Calculated properties

crystal  case  theory  remark  lg(k<sub>rev</sub>/s⁻¹) at 300 °C, site-normalised, unit coverages
Si<sub>3</sub>H<sub>8</sub>* → SiH<sub>3</sub>SiHSiH<sub>3</sub>* + H* on the Si-terminated CoSi<sub>2</sub>(111) surface with 3.6 CO/nm² preadsorbed  surface cell area 1.12 nm²  harmonic transition-state theory on optB88-vdW//rev-vdW-DF2  the same calculation in rev-vdW-DF2 missed its lab check on clean surfaces' barriers; an adsorbed state may be short-lived  4.0
reaction MoCp2Cl2* + B* → MoCp2Cl* + BCl* on Mo(110)  -  harmonic transition-state theory on rev-vdW-DF2  this method missed its lab check on barriers; an adsorbate's ring lies on the surface, and has nearly left its metal; the barrier may be far too high, as the path may not begin at the reactant's lowest pose  -23.5
*SiH<sub>2</sub>F<sub>2</sub> → *SiHF<sub>2</sub> + *H over Rh(100)  -  harmonic transition-state theory on rev-vdW-DF2  this method missed its lab check on barriers; it probably has a faster way to split; no saddle was found on the path; a reactant or product has no intact minimum  0.7
elementary step CH<sub>3</sub>CH<sub>2</sub>I* ⟶ C<sub>2</sub>H<sub>5</sub>* + I* on an Ir(111) surface precovered with hexafluoroacetylacetonate at 1.9 nm⁻²  1.61 nm² cell, hfac: hexafluoroacetylacetonate  harmonic transition-state theory on RPBE//rev-vdW-DF2  further bonds break past the saddle  2.7